Crystal	Space group	Method	Remark	Mixing energy relative to Se and S in the P3221 structure [meV atom⁻¹]
Se2S	C2	DFT (LDA)	doubtful: it includes the strain energy of another functional's geometry	20.54